Computed values

formula, symmetry, case, method, remark, conduction-band effective mass [m0]
YGdO₄, C2/m, "C2/m ordering, 64% unlike pairs", r²SCAN, doubtful, 2.11